Task: estimate the DFT (r2SCAN) result for TbAsSe(010) (Pnma) (TbAsSe-terminated, with TbAsSe beneath).
Answer: outer atoms move out from slab middle (Tb) -0.30 Å, outer atoms move out from slab middle (As) -0.01 Å and outer atoms move out from slab middle (Se) 0.30 Å